Calculated properties

crystal & space group & case & functional & remark & bulk modulus K [GPa] \\
\hline
MgCoFe2B & P4/mmm & - & PET-OMat-S (machine-learned potential) & doubtful: the cell is unstable against strain in DFT & 134 \\
Rb$_2$LiPF$_6$ & No. 225 & - & PET-MAD-S 1.6+D3(BJ) (machine-learned potential) & - & 48 \\
BaCa$_2$ScO$_4$F & No. 140 & - & SevenNet-0 (machine-learned potential) & - & 82 \\
WSTe & No. 10 & constrained to the TiSTe lattice & r2SCAN+rVV10 & - & 29 \\
Ba$_3$TiO$_5$ & No. 215 & - & GGA-PBEsol & - & 76 \\
Ta$_2$W$_3$Ti$_2$ & No. 166 & - & PET-OMat-S (machine-learned potential) & - & 190 \\
MnRh$_2$Cd$_4$ & No. 123 & - & SevenNet-l3i5 (machine-learned potential) & - & 88 \\
Au$_4$NiGa & No. 65 & - & GGA-PBEsol & - & 167 \\
TiVInC & P63mc & - & SevenNet-0 (machine-learned potential) & - & 138 \\
Mg2V2O7 & C2/m & - & r²SCAN & - & 120 \\
InGaAlP$_3$ & No. 107 & - & PET-MAD-S 1.6 (machine-learned potential) & - & 81 \\
ZnBr$_3$ & No. 5 & - & PET-OMat-S (machine-learned potential) & - & 4 \\
Zn2Ge3 & C2/m & - & r²SCAN & - & 73 \\
PdAg$_2$Sn$_4$ & No. 12 & - & HSE & - & 73 \\
HfZr$_2$N & No. 65 & - & GGA-PBEsol & - & 129 \\
TiNbSb & No. 129 & - & PET-OMat-S (machine-learned potential) & - & 132 \\
Rb2K2MgP2 & R-3m & - & PET-OMat-S (machine-learned potential) & - & 14 \\
Cd$_2$ZnSe$_2$Te & No. 119 & - & GGA-PBEsol & - & 52 \\
PdCuSn$_4$ & No. 123 & - & r²SCAN & - & 81 \\
Nb$_3$Au$_2$ & No. 139 & - & PET-MAD-S 1.6 (machine-learned potential) & - & 147 \\
NaMgBiI6 & P312 & - & MACE-MPA-0 (machine-learned potential) & - & 12 \\
FeGaAl & No. 131 & - & GGA-PBEsol & not the ground state & 123 \\
CoPd$_2$Ni$_3$GeSi$_5$ & No. 25 & - & MACE-MPA-0 (machine-learned potential) & - & 152 \\
Ag$_2$CoAl$_3$ & No. 156 & - & EAM (force field) & doubtful: it relaxed to a cell whose proportions differ from the given one's by over 8% & 109 \\